Computed values

[PBEsol] ZrNi2Si in P63/mmc, (10-10) surface, 10.2 Å film: calculated VBM–CBM gap = 0.00 eV